Simulation summary

Within r2SCAN meta-GGA, CaLaZn in I4mm is found to have a bulk resistivity at room temperature of 104.8 μΩ·cm.
Within r2SCAN meta-GGA, Zn4CuSi in P4/mmm is found to have a bulk resistivity at room temperature of 7.7 μΩ·cm.
SrCuGa2Sn in Imm2 was studied in DFT (PBEsol), where its bulk resistivity at room temperature equals 17.1 μΩ·cm.
Within r2SCAN meta-GGA, TaTi3C4 in Pm-3m is found to have a bulk resistivity at room temperature of 14.2 μΩ·cm.
Within r2SCAN meta-GGA, SrCu3 in R-3m is found to have a bulk resistivity at room temperature of 8.7 μΩ·cm.
Within r2SCAN meta-GGA, Zr2InAl in I-4m2 is found to have a bulk resistivity at room temperature of 39.7 μΩ·cm.
Within r2SCAN meta-GGA, CuSn2 in Fm-3m (with the lattice vectors of PdSn2) is found to have a bulk resistivity at room temperature of 8.4 μΩ·cm.
Ba2AlAu in Amm2 was studied in r2SCAN meta-GGA, where its bulk resistivity at room temperature equals 117.1 μΩ·cm.
Ir7Zn in Fm-3m was studied in DFT (PBEsol), where its bulk resistivity at room temperature equals 10.6 μΩ·cm.
CuZn2Al in Pmm2 was studied in r2SCAN meta-GGA, where its bulk resistivity at room temperature equals 7.4 μΩ·cm.
Within r2SCAN meta-GGA, ScHfN2 in P4/mmm is found to have a bulk resistivity at room temperature of 10.0 μΩ·cm.
Within r2SCAN meta-GGA, MgRh5 in P-62m (with the lattice vectors of MgCu5) is found to have a bulk resistivity at room temperature of 17.9 μΩ·cm.
body-centered cubic Mo (under uniaxial strain of +0.5% in the [110] direction) was studied in r2SCAN meta-GGA, where its bulk resistivity at room temperature equals 5.4 μΩ·cm. Experiment gives unstrained Mo (Im-3m) a resistivity of 5.2 μΩ cm (293 K).
Within r2SCAN meta-GGA, LiPtIn2 in Fm-3m is found to have a bulk resistivity at room temperature of 9.0 μΩ·cm.
Nb4CP2N in P-3m1 was studied in DFT (PBEsol), where its bulk resistivity at room temperature equals 38.3 μΩ·cm.
Within DFT (PBEsol), TaTiW4Mo2 in P-4m2 is found to have a bulk resistivity at room temperature of 4.7 μΩ·cm.
MoRh5 in P-62m was studied in DFT (PBEsol), where its bulk resistivity at room temperature equals 15.6 μΩ·cm.
Within DFT (PBEsol), IrCuAl2 in P63mc is found to have a bulk resistivity at room temperature of 13.8 μΩ·cm.
Within DFT (PBEsol), Mo3IrRuAl3 in P3m1 is found to have a bulk resistivity at room temperature of 48.5 μΩ·cm.
Ti4RhCu in P4/mmm was studied in r2SCAN meta-GGA, where its bulk resistivity at room temperature equals 23.3 μΩ·cm.
Mo2Al3 in P4/m was studied in DFT (PBEsol), where its bulk resistivity at room temperature equals 31.1 μΩ·cm.
Mg2Sc6C in Fm-3m (with the lattice vectors of Mg2Sc6O) was studied in DFT (PBEsol) (remark: doubtful), where its bulk resistivity at room temperature equals 147.8 μΩ·cm.
Within DFT (PBEsol), CaAuGaAl2 in I4mm is found to have a bulk resistivity at room temperature of 11.2 μΩ·cm.
Within DFT (PBEsol), RhLiCu4 in F-43m is found to have a bulk resistivity at room temperature of 17.8 μΩ·cm.